Relaxed structures from a DFT study of these cases:
- an N vacancy with added H near the interface of SiO2 on GaN(1-100)
- an N vacancy near the interface of SiO2 on GaN(1-100)

They can include metastable forms and reference structures, such as a clean host or a free molecule. Learned potentials proposed many of the starting structures, and made any amorphous part.

A periodic cell (Ga80H5N79O70Si35, charge +1, net moment 1 μB), relaxed in r2SCAN:
269
Lattice="12.7344 0 0 0 10.3688 0 -0.7418 0.9081 25.2844" pbc="T T T"
N 10.873 4.731 0.525
Ga 10.897 2.758 0.632
N 4.572 4.857 0.6
Ga 10.931 7.961 0.648
Ga 1.392 8.064 0.612
N 1.461 10.05 0.586
Ga 1.397 2.816 0.655
N 7.709 4.645 0.721
N 1.381 4.772 0.658
Ga 7.743 8.036 0.681
N 10.847 9.917 0.653
Ga 4.592 2.903 0.776
Ga 4.546 8.074 0.762
N 4.621 10.032 0.805
Ga 7.73 2.725 0.938
N 7.697 9.999 0.898
Ga 12.521 0.264 1.486
Ga 12.486 5.456 1.496
N 12.517 2.213 1.572
Ga 9.319 5.4 1.592
Ga 2.966 5.503 1.564
Ga 6.155 5.456 1.64
N 9.34 7.344 1.631
N 12.547 7.408 1.59
Ga 9.339 0.238 1.722
Ga 2.986 0.308 1.668
N 9.392 2.181 1.74
N 2.978 2.259 1.658
N 2.927 7.444 1.657
N 6.154 7.396 1.658
Ga 6.144 0.291 1.816
N 6.106 2.23 1.817
Ga 12.514 2.858 3.407
N 2.971 4.843 3.412
N 9.339 4.808 3.446
N 12.507 4.819 3.362
Ga 12.529 8.048 3.416
N 12.525 10.009 3.368
Ga 2.966 2.889 3.475
Ga 9.365 2.857 3.525
N 6.148 4.835 3.482
Ga 6.158 8.037 3.49
Ga 9.347 8.012 3.459
Ga 2.946 8.06 3.477
N 2.966 10.017 3.481
N 9.348 9.966 3.527
Ga 6.145 2.887 3.586
N 6.148 9.983 3.594
Ga 1.354 0.29 4.348
Ga 1.359 5.47 4.32
Ga 10.945 5.461 4.341
Ga 4.54 0.288 4.431
Ga 7.764 0.269 4.438
Ga 10.961 0.266 4.367
N 1.361 2.244 4.365
N 4.534 2.241 4.439
N 7.765 2.226 4.443
N 10.962 2.221 4.406
Ga 4.544 5.482 4.373
Ga 7.756 5.464 4.383
N 1.358 7.42 4.392
N 4.546 7.425 4.398
N 7.755 7.407 4.407
N 10.954 7.41 4.381
Ga 1.366 2.884 6.194
Ga 4.554 2.889 6.246
Ga 10.94 2.879 6.222
N 1.369 4.839 6.176
N 4.563 4.841 6.215
N 7.755 4.832 6.226
N 10.935 4.834 6.195
Ga 1.372 8.069 6.216
Ga 4.558 8.069 6.226
Ga 7.753 8.062 6.233
Ga 10.949 8.061 6.213
N 1.366 10.023 6.195
N 10.945 10.013 6.215
Ga 7.76 2.88 6.255
N 4.551 10.017 6.252
N 7.756 10.011 6.267
Ga -0.208 0.291 7.131
Ga 2.95 0.299 7.124
Ga 6.149 0.291 7.141
Ga 9.359 0.293 7.139
N 2.953 2.249 7.126
N 12.521 2.245 7.14
Ga 2.96 5.484 7.101
Ga 6.158 5.482 7.122
Ga 9.351 5.477 7.123
Ga 12.523 5.483 7.109
N 2.966 7.434 7.144
N 9.356 7.427 7.141
N 6.159 2.247 7.156
N 9.353 2.248 7.172
N -0.203 7.433 7.174
N 6.151 7.431 7.16
Ga 2.968 2.895 8.939
N 2.972 4.849 8.938
Ga -0.22 2.897 8.954
Ga 6.162 2.896 8.974
Ga 9.339 2.893 9
N 6.167 4.85 8.972
N 9.347 4.846 8.979
N -0.213 4.856 8.962
Ga -0.183 8.081 9.013
Ga 2.982 8.094 8.969
Ga 6.147 8.081 8.989
Ga 9.358 8.091 8.957
N -0.212 10.028 8.972
N 2.961 10.037 8.955
N 6.146 10.027 8.974
N 9.346 10.042 8.983
N 1.374 2.244 9.833
Ga 1.392 5.525 9.844
Ga 4.56 5.502 9.85
N 4.567 2.249 9.858
N 10.932 2.269 9.921
Ga 7.751 5.479 9.874
Ga 10.941 5.501 9.866
N 7.772 7.429 9.882
N 10.925 7.446 9.918
N 4.548 7.451 9.945
Ga 1.379 10.656 9.89
Ga 4.544 10.661 9.878
Ga 7.732 10.689 9.862
Ga 10.949 10.679 9.89
N 7.739 2.278 9.951
N 1.44 7.466 9.952
Ga 1.385 2.928 11.606
Ga 4.555 2.905 11.655
Ga 10.944 2.904 11.746
N 1.392 4.89 11.653
N 4.574 4.863 11.662
Ga 7.752 8.124 11.663
Ga 10.969 8.124 11.734
N 1.392 10.018 11.716
N 4.517 10.031 11.7
N 10.944 10.039 11.729
N 7.711 10.053 11.678
Ga 7.707 2.887 11.807
N 7.772 4.85 11.776
N 10.911 4.876 11.756
Ga 1.484 8.11 11.83
Ga 4.549 8.098 11.793
O -0.144 7.347 12.356
N 2.952 2.303 12.515
Ga 9.342 5.617 12.502
N 9.341 2.232 12.635
N -0.169 2.264 12.587
Ga -0.171 5.44 12.63
Ga 2.983 5.481 12.602
N 6.212 7.399 12.583
Ga 9.322 10.663 12.58
N 6.096 2.208 12.738
Ga 6.123 5.446 12.658
Ga 6.105 10.615 12.658
Ga 2.951 10.691 12.701
N 9.359 7.523 12.763
Ga -0.181 10.609 12.76
N 3.031 7.438 13.036
H 9.376 2.478 13.627
H 11.64 6.681 13.989
Si 2.902 2.96 14.15
O 2.928 4.55 14.129
Si 0.03 2.868 14.22
O -0.156 4.462 14.188
O 6.089 4.468 14.195
Si 6.216 8.019 14.23
O 5.961 9.594 14.171
O 9.086 9.904 14.199
H 2.865 10.353 14.178
Si 5.779 2.905 14.355
Si 9.066 8.328 14.383
O 1.501 2.423 14.767
O 4.277 2.454 14.821
Si 3.482 7.525 14.844
O 5.055 7.078 14.87
O 7.66 7.679 14.88
O 11.627 2.083 15.081
O 10.069 5.336 15.284
Si 11.09 6.614 15.312
O 6.655 2.202 15.489
O 10.19 7.944 15.459
O 3.614 8.943 15.657
O 2.587 6.56 15.801
O 8.207 3.971 16.429
O 12.225 6.664 16.408
Si 11.504 2.144 16.696
Si 9.633 4.612 16.696
Si 7.38 2.649 16.851
O 10.681 3.472 17.063
O 8.25 1.344 17.164
O 0.245 2.33 17.293
Si 3.852 9.114 17.272
O 10.781 0.859 17.354
Si 2.704 6.375 17.441
O 0.383 8.949 17.575
O 2.718 10.198 17.683
O 9.663 5.713 17.843
Si -0.037 7.393 17.778
O 3.639 7.62 17.891
O 3.341 4.983 17.961
O 5.246 9.588 17.969
O 6.535 3.091 18.14
Si 9.387 0.91 18.201
O 1.253 6.491 18.15
Si 1.397 9.8 18.528
O 11.477 7.361 18.818
O 9.044 9.851 18.815
Si 0.537 2.288 18.888
O 0.792 0.735 19.238
O 1.764 3.235 19.184
Si 10.151 6.504 19.164
O 9.47 2.076 19.332
O 4.303 2.912 19.348
Si 3.145 4.015 19.265
Si 5.864 2.593 19.526
O 8.883 7.393 19.573
Si 5.591 9.877 19.558
O 6.11 1.023 19.693
O 11.999 2.837 19.707
O 1.852 8.773 19.668
Si 8.489 8.892 19.994
O 6.865 8.995 20.083
Si 10.673 2.254 20.416
O 10.592 5.526 20.358
O 4.231 9.728 20.453
O 3.126 4.831 20.65
Si 2.951 8.784 20.844
O 11.026 0.772 20.897
O 6.476 3.286 20.858
O 3.61 7.346 20.991
O 5.573 5.7 21.176
O 8.266 5.117 21.356
O 9.322 9.207 21.359
Si 3.986 5.891 21.488
O 10.18 3.262 21.571
Si 6.74 4.674 21.641
Si 9.844 4.845 21.612
O 12.017 8.896 21.855
Si 10.719 9.883 21.855
O 2.045 9.128 22.121
Si 0.58 9.253 22.805
O 10.408 5.497 22.999
O 3.558 5.761 23.06
O 0.331 10.849 23.097
O 6.625 4.676 23.257
O 10.573 10.498 23.334
O 2.635 0.907 23.822
O 8.225 11.058 23.817
O 8.288 6.584 23.946
O 5.438 11.092 23.873
O 5.644 6.876 24.134
Si 1.095 1.291 24.238
Si 9.88 6.429 24.218
O 0.573 8.409 24.176
Si 9.744 1.079 24.3
O 0.773 2.854 24.342
Si 6.895 5.887 24.282
Si 4.049 6.632 24.328
O 10.065 2.648 24.394
O 10.442 7.908 24.382
Si 6.871 1.181 24.539
Si 4.036 1.322 24.48
O 4.084 2.917 24.52
O 3.46 8.104 24.481
H 7.094 8.749 24.46
O 6.981 2.749 24.671
H 0.654 6.037 24.982

A periodic cell (Ga80H5N79O70Si35), relaxed in r2SCAN:
269
Lattice="12.7344 0 0 0 10.3688 0 -0.7418 0.9081 25.2844" pbc="T T T"
N 10.889 4.694 0.434
Ga 10.91 2.721 0.599
N 4.571 4.84 0.617
Ga 10.935 7.927 0.645
Ga 1.396 8.037 0.611
N 10.856 9.881 0.638
N 1.469 10.027 0.6
Ga 1.408 2.79 0.682
N 7.708 4.607 0.704
N 1.396 4.743 0.668
Ga 7.749 8.012 0.681
Ga 4.597 2.882 0.796
Ga 4.553 8.059 0.796
N 4.625 10.013 0.819
Ga 7.738 2.696 0.948
N 7.703 9.982 0.895
Ga 12.525 0.232 1.492
Ga 12.485 5.418 1.476
N 12.518 2.182 1.574
Ga 6.168 5.426 1.649
Ga 9.335 5.358 1.555
Ga 2.97 5.477 1.592
N 9.346 7.306 1.625
N 12.55 7.37 1.585
Ga 9.353 0.204 1.719
Ga 2.991 0.281 1.689
N 9.41 2.149 1.728
N 2.987 2.232 1.68
N 2.926 7.418 1.669
N 6.168 7.369 1.669
Ga 6.153 0.264 1.829
N 6.115 2.203 1.829
Ga 12.521 2.819 3.415
N 2.982 4.809 3.432
N 9.357 4.769 3.423
N 12.515 4.781 3.352
Ga 12.539 8.003 3.42
N 12.538 9.967 3.37
Ga 9.383 2.817 3.523
Ga 2.977 2.854 3.5
N 6.163 4.8 3.49
Ga 2.954 8.024 3.496
Ga 6.176 7.999 3.507
Ga 9.363 7.967 3.461
N 9.364 9.924 3.521
N 2.978 9.981 3.495
Ga 6.16 2.852 3.603
N 6.163 9.947 3.601
Ga 1.363 5.428 4.339
Ga 10.956 5.415 4.349
Ga 1.364 0.248 4.366
Ga 4.555 0.25 4.448
Ga 7.783 0.226 4.448
Ga 10.975 0.219 4.378
N 1.368 2.204 4.378
N 7.785 2.185 4.446
N 10.974 2.176 4.412
Ga 4.559 5.442 4.398
Ga 7.778 5.42 4.391
N 1.366 7.378 4.402
N 4.56 7.386 4.402
N 7.775 7.364 4.414
N 10.967 7.364 4.385
N 4.548 2.203 4.454
Ga 1.377 2.837 6.217
Ga 10.957 2.825 6.238
N 1.379 4.792 6.192
N 4.578 4.797 6.238
N 7.779 4.784 6.233
N 10.953 4.781 6.201
Ga 1.389 8.018 6.236
Ga 4.582 8.022 6.236
Ga 10.972 8.005 6.229
N 1.386 9.974 6.207
N 10.968 9.959 6.22
Ga 4.571 2.846 6.271
Ga 7.785 2.831 6.27
Ga 7.781 8.009 6.251
N 4.57 9.972 6.262
N 7.779 9.96 6.269
N 2.967 2.204 7.143
Ga -0.201 5.427 7.148
Ga 2.968 5.434 7.135
N 2.992 7.385 7.145
Ga 2.971 10.62 7.145
N -0.198 2.188 7.157
N 6.18 2.2 7.164
N 9.374 2.188 7.184
Ga 6.184 5.43 7.154
Ga 9.375 5.417 7.158
N -0.181 7.377 7.19
N 6.172 7.381 7.158
N 9.383 7.369 7.154
Ga -0.189 10.6 7.155
Ga 6.173 10.612 7.155
Ga 9.381 10.601 7.156
Ga -0.209 2.837 8.981
Ga 2.983 2.85 8.966
Ga 6.19 2.849 8.993
Ga 9.364 2.829 9.025
N -0.202 4.791 8.993
N 2.972 4.801 8.976
N 6.191 4.801 8.998
N 9.372 4.777 9.001
Ga -0.148 8.006 9.046
Ga 3.028 8.039 8.975
Ga 6.182 8.024 8.996
Ga 9.393 8.006 8.988
N -0.178 9.959 8.99
N 2.988 9.988 8.971
N 6.172 9.974 8.976
N 9.373 9.963 8.985
N 1.39 2.205 9.864
N 4.587 2.201 9.866
N 10.956 2.181 9.942
Ga 7.793 5.41 9.947
Ga 1.384 5.456 9.918
Ga 4.575 5.456 9.874
N 10.976 7.341 9.941
N 1.503 7.396 9.941
N 7.788 7.362 9.868
Ga 1.407 10.616 9.909
Ga 4.579 10.61 9.896
Ga 7.761 10.627 9.876
Ga 10.966 10.592 9.906
N 7.762 2.215 9.957
Ga 10.95 5.387 9.967
N 4.588 7.407 9.958
Ga 1.375 2.86 11.659
Ga 4.575 2.876 11.661
N 4.557 4.832 11.685
Ga 7.784 8.044 11.66
N 10.943 9.929 11.717
N 1.453 10.008 11.736
N 4.562 9.982 11.715
N 7.731 9.988 11.674
Ga 7.739 2.846 11.818
Ga 10.956 2.792 11.791
N 10.903 4.735 11.813
N 7.807 4.789 11.815
N 1.318 4.861 11.762
Ga 4.608 8.047 11.821
Ga 10.961 7.978 11.772
Ga 1.561 8.101 11.803
H 0.009 7.798 11.903
N 2.978 2.27 12.526
N -0.144 2.059 12.635
Ga 6.158 5.404 12.646
N 6.253 7.353 12.62
Ga 9.332 10.566 12.606
N 9.346 2.13 12.656
N 6.109 2.168 12.726
Ga 2.97 5.428 12.67
N 9.312 7.44 12.663
Ga -0.193 10.423 12.699
Ga 6.156 10.568 12.671
Ga 3.006 10.662 12.707
Ga 9.375 5.467 12.838
Ga -0.269 5.217 12.872
N 3.086 7.405 13.051
O 11.832 6.839 13.48
H 9.371 2.395 13.643
Si 2.922 2.876 14.179
O 2.865 4.466 14.183
O 5.996 4.458 14.187
O -0.362 9.304 14.165
O 6.085 9.56 14.194
O 9.141 9.805 14.222
H 2.919 10.31 14.176
Si 0.072 2.609 14.284
Si 5.789 2.881 14.326
O -0.204 4.176 14.347
Si 6.37 7.986 14.272
Si 9.279 8.197 14.323
O 9.51 5.171 14.652
Si 11.604 7.963 14.672
O 1.572 2.227 14.801
O 4.313 2.388 14.832
Si 3.58 7.554 14.85
O 5.154 7.122 14.935
O 7.83 7.627 14.909
O 11.726 1.73 15.109
O 6.743 2.239 15.422
O 3.653 8.98 15.662
O 2.678 6.573 15.773
O 12.171 7.362 16.042
Si 9.44 4.741 16.2
O 10.405 3.48 16.503
Si 11.373 2.223 16.608
O 7.975 4.197 16.59
Si 7.303 2.764 16.84
O 8.216 1.492 17.174
O 0.027 2.679 17.288
O 9.798 5.867 17.32
Si 3.827 9.195 17.273
Si 2.623 6.48 17.413
O 10.743 1.01 17.465
Si -0.125 7.674 17.558
O 0.319 9.23 17.599
O 2.731 10.329 17.655
O 1.09 6.653 17.896
O 3.51 7.737 17.924
O 5.223 9.624 17.997
O 6.291 3.03 18.054
O 3.249 5.137 18.061
Si 9.312 1.035 18.225
Si 1.389 10.022 18.509
O 11.394 7.455 18.587
Si 10.075 6.534 18.77
O 8.986 9.947 18.768
Si 0.387 2.52 18.853
O 0.805 0.996 19.148
O 1.557 3.523 19.195
O 8.796 7.424 19.214
O 4.088 2.862 19.258
Si 3.037 4.08 19.285
O 9.333 2.168 19.386
Si 5.668 2.609 19.473
Si 5.568 9.886 19.587
O 11.859 2.937 19.747
O 1.78 9.004 19.676
O 5.974 1.065 19.783
Si 8.483 8.871 19.854
O 10.384 5.53 20.016
O 6.874 9.027 20.062
Si 10.547 2.338 20.449
O 4.247 9.625 20.511
O 6.269 3.445 20.733
O 3.171 4.722 20.751
Si 2.875 8.8 20.828
O 10.903 0.851 20.931
O 3.312 7.269 20.879
O 8.14 5.254 21.228
O 5.495 5.891 21.22
O 9.381 9.075 21.209
Si 9.733 4.994 21.402
O 10.05 3.409 21.545
Si 3.892 5.931 21.5
Si 6.634 4.783 21.561
O 12.031 8.943 21.794
Si 10.687 9.867 21.789
O 2.031 9.14 22.15
O 10.351 5.688 22.76
Si 0.554 9.27 22.802
O 3.488 5.821 23.078
O 0.298 10.859 23.125
O 6.595 4.669 23.185
O 10.513 10.409 23.296
O 2.629 0.889 23.835
O 8.213 11.049 23.812
O 8.26 6.553 23.929
O 5.433 11.082 23.881
Si 9.865 6.436 24.123
O 5.629 6.845 24.147
O 0.531 8.409 24.166
Si 9.748 1.029 24.28
Si 1.094 1.28 24.258
Si 6.873 5.842 24.257
O 10.103 2.592 24.368
O 0.787 2.845 24.363
Si 4.034 6.635 24.355
O 10.414 7.907 24.362
Si 6.866 1.176 24.54
Si 4.03 1.304 24.493
O 4.075 2.9 24.537
O 3.463 8.113 24.51
H 7.09 8.725 24.459
O 6.974 2.748 24.665
H 0.683 5.995 24.988

A periodic cell (Ga80H5N79O70Si35), relaxed in r2SCAN:
269
Lattice="12.7344 0 0 0 10.3688 0 -0.7418 0.9081 25.2844" pbc="T T T"
N 10.867 4.722 0.52
Ga 10.89 2.748 0.633
N 4.565 4.848 0.595
Ga 10.923 7.952 0.65
Ga 1.385 8.056 0.611
N 1.454 10.043 0.582
Ga 1.39 2.807 0.658
N 7.702 4.635 0.717
N 1.374 4.762 0.655
Ga 7.736 8.026 0.68
N 10.838 9.909 0.653
Ga 4.585 2.894 0.776
Ga 4.539 8.064 0.761
N 4.614 10.022 0.8
Ga 7.723 2.715 0.939
N 7.69 9.99 0.893
Ga 12.514 0.254 1.49
Ga 12.479 5.446 1.498
N 12.509 2.203 1.57
Ga 6.148 5.445 1.64
Ga 9.312 5.389 1.593
Ga 2.959 5.493 1.564
N 9.332 7.334 1.626
N 12.54 7.398 1.585
Ga 9.331 0.228 1.724
Ga 2.979 0.298 1.668
N 2.971 2.249 1.654
N 9.384 2.171 1.738
N 2.92 7.434 1.651
N 6.147 7.386 1.652
Ga 6.137 0.281 1.814
N 6.098 2.22 1.813
Ga 12.505 2.845 3.41
N 2.963 4.831 3.406
N 9.331 4.795 3.441
N 12.498 4.807 3.357
Ga 12.52 8.035 3.417
N 12.517 9.996 3.363
Ga 9.357 2.844 3.527
Ga 2.957 2.876 3.477
N 6.141 4.822 3.475
Ga 2.938 8.047 3.477
Ga 6.149 8.025 3.49
Ga 9.338 8 3.46
N 2.957 10.004 3.475
N 9.339 9.953 3.522
Ga 6.137 2.874 3.587
N 6.139 9.971 3.586
Ga 10.936 5.448 4.344
Ga 1.35 5.456 4.322
Ga 1.345 0.276 4.351
Ga 4.532 0.275 4.431
Ga 7.754 0.255 4.439
Ga 10.953 0.252 4.37
N 1.353 2.23 4.36
N 4.526 2.227 4.433
N 7.756 2.212 4.437
N 10.954 2.207 4.401
Ga 4.536 5.468 4.372
Ga 7.747 5.45 4.383
N 1.35 7.406 4.385
N 4.538 7.412 4.39
N 7.745 7.393 4.4
N 10.945 7.396 4.374
Ga 1.355 2.866 6.199
Ga 4.544 2.872 6.248
Ga 10.932 2.86 6.226
N 1.36 4.821 6.168
N 4.555 4.824 6.205
N 7.746 4.816 6.217
N 10.925 4.816 6.188
Ga 7.744 8.046 6.235
Ga 10.94 8.044 6.215
Ga 1.361 8.052 6.218
Ga 4.549 8.053 6.227
N 1.356 10.006 6.187
N 4.542 10.001 6.242
N 10.937 9.996 6.207
Ga 7.752 2.863 6.258
N 7.746 9.994 6.257
Ga 2.94 0.28 7.127
Ga 6.139 0.272 7.142
Ga 9.35 0.274 7.141
Ga 12.517 0.269 7.141
N 2.944 2.232 7.119
N 6.149 2.229 7.149
N 12.512 2.225 7.134
Ga 2.951 5.466 7.1
Ga 6.149 5.464 7.122
Ga 9.342 5.458 7.125
Ga 12.514 5.463 7.112
N 2.958 7.415 7.133
N 9.344 7.408 7.132
N 9.343 2.23 7.165
N 6.142 7.413 7.153
N 12.521 7.412 7.164
Ga 2.952 2.869 8.944
N 2.966 4.824 8.924
N 2.95 10.018 8.941
Ga -0.23 2.867 8.962
Ga 6.153 2.873 8.976
Ga 9.334 2.866 9.006
N -0.223 4.828 8.952
N 6.157 4.828 8.961
N 9.335 4.821 8.969
Ga -0.196 8.059 9.016
Ga 2.966 8.079 8.968
Ga 6.136 8.062 8.992
Ga 9.35 8.074 8.959
N -0.222 10.004 8.966
N 6.136 10.006 8.964
N 9.333 10.022 8.967
N 1.365 2.217 9.829
Ga 1.384 5.5 9.837
Ga 4.549 5.48 9.844
N 4.558 2.227 9.852
N 10.922 2.243 9.916
N 7.727 2.254 9.945
Ga 7.742 5.456 9.871
Ga 10.931 5.474 9.867
N 1.428 7.437 9.931
N 4.535 7.429 9.936
N 7.76 7.406 9.877
N 10.911 7.416 9.904
Ga 1.362 10.623 9.924
Ga 4.529 10.635 9.876
Ga 10.945 10.645 9.919
Ga 7.726 10.662 9.862
Ga 1.353 2.883 11.617
N 4.569 4.838 11.649
N 1.399 4.861 11.632
Ga 4.539 2.879 11.655
N 10.895 4.844 11.744
Ga 7.742 8.104 11.664
Ga 10.957 8.118 11.729
N 1.405 9.986 11.711
N 4.517 10.011 11.69
N 7.69 10.03 11.673
N 10.908 10.004 11.712
Ga 7.703 2.859 11.807
Ga 10.954 2.851 11.758
N 7.76 4.824 11.764
Ga 1.462 8.106 11.822
Ga 4.53 8.083 11.79
O -0.159 7.293 12.301
N 2.942 2.286 12.516
Ga 9.336 5.593 12.485
N 9.328 2.201 12.63
N -0.177 2.297 12.608
Ga -0.172 5.406 12.595
Ga 6.114 5.422 12.647
Ga 2.971 5.461 12.587
N 6.194 7.374 12.577
Ga 9.328 10.624 12.57
N 6.085 2.187 12.737
Ga 6.093 10.59 12.653
Ga 2.922 10.664 12.688
N 9.34 7.492 12.766
N 3.021 7.413 13.032
Ga -0.184 10.394 13.155
H 9.367 2.444 13.622
H 11.646 6.743 13.98
Si 2.895 2.95 14.146
O 2.962 4.541 14.121
Si 0.024 2.913 14.207
O 6.093 4.449 14.19
O -0.122 4.523 14.2
Si 6.196 7.991 14.224
O 5.939 9.566 14.168
O 9.025 9.876 14.191
H 2.933 10.362 14.174
Si 5.768 2.888 14.349
Si 9.037 8.302 14.382
O 4.271 2.441 14.826
O 1.489 2.457 14.782
Si 3.461 7.505 14.825
O 5.034 7.056 14.873
O 7.634 7.644 14.882
O 11.594 2.207 15.107
O 10.106 5.324 15.292
Si 11.094 6.631 15.294
O 6.647 2.194 15.492
O 10.145 7.923 15.478
O 3.595 8.921 15.653
O 2.559 6.552 15.794
O 8.249 3.938 16.404
O 12.214 6.683 16.41
Si 11.511 2.197 16.714
Si 9.652 4.623 16.701
Si 7.386 2.648 16.839
O 8.227 1.332 17.19
O 10.71 3.521 17.16
O 10.778 0.9 17.349
O 0.257 2.33 17.318
Si 3.841 9.094 17.259
Si 2.679 6.369 17.426
O 0.368 8.955 17.602
O 2.717 10.186 17.687
O 9.606 5.738 17.84
Si -0.053 7.398 17.779
O 3.311 4.972 17.942
O 3.625 7.603 17.89
O 5.236 9.568 17.961
O 6.546 3.124 18.127
Si 9.392 0.917 18.2
O 1.236 6.493 18.155
Si 1.4 9.794 18.537
O 11.459 7.359 18.821
O 9.073 9.851 18.819
Si 0.544 2.279 18.908
O 1.774 3.219 19.223
Si 10.13 6.507 19.156
O 0.805 0.726 19.262
O 9.468 2.072 19.347
Si 3.138 4.029 19.261
O 4.317 2.95 19.359
Si 5.875 2.612 19.507
Si 5.587 9.888 19.539
O 8.871 7.398 19.597
O 6.102 1.037 19.651
O 12.01 2.829 19.733
O 1.865 8.763 19.674
Si 8.49 8.905 19.994
O 6.867 9.021 20.077
O 10.578 5.516 20.342
Si 10.674 2.252 20.424
O 4.234 9.754 20.449
O 3.109 4.877 20.629
Si 2.964 8.799 20.849
O 11.027 0.773 20.912
O 6.497 3.276 20.851
O 3.654 7.378 21.026
O 5.571 5.683 21.169
O 8.264 5.119 21.363
O 9.315 9.216 21.367
Si 3.99 5.902 21.485
O 10.177 3.263 21.577
Si 6.742 4.664 21.639
Si 9.843 4.846 21.607
O 12.015 8.893 21.855
Si 10.716 9.881 21.861
O 2.046 9.138 22.121
Si 0.579 9.254 22.801
O 10.41 5.502 22.991
O 3.556 5.751 23.055
O 0.326 10.848 23.094
O 6.617 4.664 23.255
O 10.572 10.487 23.343
O 2.629 0.905 23.818
O 8.22 11.051 23.814
O 8.283 6.571 23.941
O 5.432 11.086 23.869
O 5.64 6.866 24.127
Si 1.089 1.286 24.238
Si 9.875 6.422 24.215
O 0.572 8.406 24.17
Si 9.738 1.071 24.303
O 0.767 2.849 24.34
Si 6.889 5.875 24.28
Si 4.045 6.623 24.326
O 10.058 2.64 24.393
O 10.432 7.903 24.379
Si 6.865 1.172 24.537
Si 4.03 1.315 24.479
O 4.08 2.911 24.518
O 3.458 8.096 24.476
H 7.088 8.741 24.457
O 6.976 2.741 24.669
H 0.646 6.026 24.979
